Fe5TaTi4 in No. 123; r²SCAN; volume: 13.1 Å³/atom